Computed values

Compound; Symmetry; Case; Functional; Remark; Result
MgCd2Se3; Imm2, no. 44; hole transport; HSE06 + SOC; -; "Seebeck coefficient S at T = 600 K and doping concentration 1e+18 cm⁻³ 635 uV/K; Seebeck coefficient S at T = 600 K and doping concentration 1e+19 cm⁻³ 438 uV/K; Seebeck coefficient S at T = 600 K and doping concentration 1e+20 cm⁻³ 249 uV/K; Seebeck coefficient S at T = 600 K and doping concentration 1e+21 cm⁻³ 102 uV/K"
Cs2ZnCl4; Pnma, no. 62; -; r2SCAN+rVV10; without LO-TO splitting; highest-frequency Γ mode without LO–TO splitting 312 cm⁻¹